Simulation summary

The (100) surface plane of β-elemental tin (space group I4$_1$/amd, No. 141) (d$_{slab}$ = 8.9 Å) was studied in PBE, where its average nearest-neighbour interatomic distance equals 3.049 Å, its slab thickness between the outermost nuclei equals 5.674 Å and its shortest nearest-neighbor distance equals 3.019 Å.

Within PBE, the (11-20) surface plane of ZnMgO$_2$ (space group R-3m, No. 166) (d$_{slab}$ = 7.6 Å) is found to have an average nearest-neighbour interatomic distance of 2.057 Å, a slab thickness between the outermost nuclei of 5.992 Å and a shortest nearest-neighbor distance of 2.001 Å.

Within r²SCAN, the (110) surface plane of NbTaN$_2$ (space group Cmc2$_1$, No. 36) (d$_{slab}$ = 4.1 Å) is found to have an average nearest-neighbour interatomic distance of 2.071 Å, a slab thickness between the outermost nuclei of 2.952 Å and a shortest nearest-neighbor distance of 2.048 Å.

The (110) surface plane of B2 iron monoaluminide (d$_{slab}$ = 8.0 Å) was studied in PBEsol, where its average nearest-neighbour interatomic distance equals 2.474 Å, its slab thickness between the outermost nuclei equals 6.514 Å and its shortest nearest-neighbor distance equals 2.459 Å.

Within PBE, the (100) surface plane of CuNi$_3$ (space group I4/mmm, No. 139) (d$_{slab}$ = 7.1 Å) is found to have an average nearest-neighbour interatomic distance of 2.449 Å, a slab thickness between the outermost nuclei of 5.427 Å and a shortest nearest-neighbor distance of 2.431 Å.

A (110) film of VB (about 8 Å thick, with Hf for the outermost V) was studied in PBE, where its average nearest-neighbour interatomic distance equals 2.144 Å, its vertical height h between the lowest and highest atoms equals 6.566 Å and its d$_{NN}$ between a substituted site and the rest of the film equals 2.154 Å.

Within PBEsol, the (010) surface of Pt2Mo-type VNi2 (space group Immm) (8.8 Å film) is found to have an average nearest-neighbour interatomic distance of 2.459 Å, a slab thickness between the outermost nuclei of 7.032 Å and a shortest nearest-neighbor distance of 2.428 Å.

Within PBE, a (010)-oriented slab of ditantalum pentoxide (Ta$_2$O$_5$) (~13 Å thick, outermost O replaced by S) is found to have an average nearest-neighbour interatomic distance of 2.057 Å, a vertical height h between the lowest and highest atoms of 13.11 Å and a d$_{NN}$ between a substituted site and the rest of the film of 2.327 Å.

The (001) surface plane of NiCoGeSi (space group P2$_1$, No. 4) (d$_{slab}$ = 13.6 Å) was studied in PBEsol, where its average nearest-neighbour interatomic distance equals 2.295 Å, its slab thickness between the outermost nuclei equals 12.98 Å and its shortest nearest-neighbor distance equals 2.185 Å.

The (11-20) surface of YLuO3 (space group P3m1) (3.6 Å film) was studied in PBEsol, where its average nearest-neighbour interatomic distance equals 2.072 Å, its slab thickness between the outermost nuclei equals 2.194 Å and its shortest nearest-neighbor distance equals 2.039 Å.

Within PBEsol, the (110) surface plane of gallium monophosphide (GaP) (d$_{slab}$ = 11.5 Å) is found to have an average nearest-neighbour interatomic distance of 2.334 Å, a slab thickness between the outermost nuclei of 10.04 Å and a shortest nearest-neighbor distance of 2.317 Å.

The (010) surface plane of Al$_6$CuNi$_5$ (space group Cmmm, No. 65) (d$_{slab}$ = 18.3 Å) was studied in PBEsol, where its average nearest-neighbour interatomic distance equals 2.460 Å, its slab thickness between the outermost nuclei equals 16.48 Å and its shortest nearest-neighbor distance equals 2.382 Å.

The (11-20) surface plane of WC-type molybdenum monophosphide (d$_{slab}$ = 4.8 Å) was studied in PBEsol, where its average nearest-neighbour interatomic distance equals 2.398 Å, its slab thickness between the outermost nuclei equals 3.677 Å and its shortest nearest-neighbor distance equals 2.338 Å.

Within PBE, the (110) surface plane of rock-salt titanium(IV) carbide (d$_{slab}$ = 7.7 Å) is found to have an average nearest-neighbour interatomic distance of 2.112 Å, a slab thickness between the outermost nuclei of 6.135 Å and a shortest nearest-neighbor distance of 2.044 Å.

The (010) surface of SnSiO4 (space group P21212) (9.8 Å film) was studied in r²SCAN, where its average nearest-neighbour interatomic distance equals 1.759 Å, its slab thickness between the outermost nuclei equals 9.325 Å and its shortest nearest-neighbor distance equals 1.620 Å.

The (001) surface plane of MoSi (space group P2$_1$3, No. 198) (d$_{slab}$ = 4.8 Å) was studied in PBEsol, where its average nearest-neighbour interatomic distance equals 2.454 Å, its slab thickness between the outermost nuclei equals 2.962 Å and its shortest nearest-neighbor distance equals 2.450 Å.

Within PBE, the (100) surface plane of Ti$_5$ZrN$_6$ (space group C2/m, No. 12) (d$_{slab}$ = 13.0 Å) is found to have an average nearest-neighbour interatomic distance of 2.096 Å, a slab thickness between the outermost nuclei of 10.98 Å and a shortest nearest-neighbor distance of 2.029 Å.

The (100) surface plane of cassiterite (tin(IV) oxide) (d$_{slab}$ = 9.7 Å) was studied in PBE, where its average nearest-neighbour interatomic distance equals 2.055 Å, its slab thickness between the outermost nuclei equals 9.397 Å and its shortest nearest-neighbor distance equals 2.026 Å.

The (010) surface plane of Cu$_5$Ni (space group Cmmm, No. 65) (d$_{slab}$ = 21.2 Å) was studied in PBEsol, where its average nearest-neighbour interatomic distance equals 2.484 Å, its slab thickness between the outermost nuclei equals 19.42 Å and its shortest nearest-neighbor distance equals 2.452 Å.

Within PBEsol, the (11-20) surface plane of CuNiCo (space group P3m1, No. 156) (d$_{slab}$ = 3.7 Å) is found to have an average nearest-neighbour interatomic distance of 2.339 Å, a slab thickness between the outermost nuclei of 2.453 Å and a shortest nearest-neighbor distance of 2.175 Å.

Within PBE, the (110) surface plane of tetragonal germanium(IV) oxide (d$_{slab}$ = 9.5 Å) is found to have an average nearest-neighbour interatomic distance of 1.871 Å, a slab thickness between the outermost nuclei of 8.812 Å and a shortest nearest-neighbor distance of 1.819 Å.

Within PBEsol, the (111) surface plane of elemental iron (Fe) (space group Fm-3m, No. 225) (d$_{slab}$ = 9.8 Å) (remark: doubtful) is found to have an average nearest-neighbour interatomic distance of 2.351 Å, a slab thickness between the outermost nuclei of 7.732 Å and a shortest nearest-neighbor distance of 2.337 Å.

The (100) surface plane of tetragonal tungsten silicide (d$_{slab}$ = 6.5 Å) was studied in PBE, where its average nearest-neighbour interatomic distance equals 2.554 Å, its slab thickness between the outermost nuclei equals 4.793 Å and its shortest nearest-neighbor distance equals 2.543 Å.

Within PBE+D3(BJ), a free-standing 2D crystal of SnTaSe$_4$ (space group P2/m, No. 10) (1 ML) is found to have an average nearest-neighbour interatomic distance of 2.626 Å, a vertical height h between the lowest and highest atoms of 3.153 Å, an a of 3.628 Å and a lattice parameter b of 6.761 Å.

The (100) surface of NbW2Si6 (space group C2/m) (11.9 Å film) was studied in PBE, where its average nearest-neighbour interatomic distance equals 2.527 Å, its slab thickness between the outermost nuclei equals 11.51 Å and its shortest nearest-neighbor distance equals 2.332 Å.

The (111) surface of L12 Cu3Au (space group Pm-3m) (8.6 Å film) was studied in r²SCAN, where its average nearest-neighbour interatomic distance equals 2.587 Å, its slab thickness between the outermost nuclei equals 6.559 Å and its shortest nearest-neighbor distance equals 2.556 Å.

Within PBE, the (010) surface of AgCuO2 (space group C2/m) (4.2 Å film) is found to have an average nearest-neighbour interatomic distance of 1.924 Å, a slab thickness between the outermost nuclei of 2.660 Å and a shortest nearest-neighbor distance of 1.865 Å.

Within r2SCAN+D3(BJ), a free-standing 2D crystal of WSSe (space group Cm, No. 8) (3 ML) is found to have an average nearest-neighbour interatomic distance of 2.444 Å, a vertical height h between the lowest and highest atoms of 16.28 Å and an average layer spacing d$_{avg}$ of 6.422 Å.

The (10-10) surface plane of NbZr$_2$C$_2$N (space group P-3m1, No. 164) (d$_{slab}$ = 11.2 Å) was studied in PBEsol, where its average nearest-neighbour interatomic distance equals 2.167 Å, its slab thickness between the outermost nuclei equals 9.904 Å and its shortest nearest-neighbor distance equals 2.049 Å.

Within PBEsol, the (110) surface plane of B2 PtAl (space group Pm-3m, No. 221) (d$_{slab}$ = 10.8 Å) is found to have an average nearest-neighbour interatomic distance of 2.587 Å, a slab thickness between the outermost nuclei of 8.755 Å and a shortest nearest-neighbor distance of 2.531 Å.

The (001) surface plane of ZnMg$_4$O$_5$ (space group Immm, No. 71) (d$_{slab}$ = 15.1 Å) was studied in PBE, where its average nearest-neighbour interatomic distance equals 2.079 Å, its slab thickness between the outermost nuclei equals 13.48 Å and its shortest nearest-neighbor distance equals 1.999 Å.

Within PBEsol, the (110) surface of B2 AlPd (space group Pm-3m) (4.3 Å film) is found to have an average nearest-neighbour interatomic distance of 2.577 Å, a slab thickness between the outermost nuclei of 2.082 Å and a shortest nearest-neighbor distance of 2.577 Å.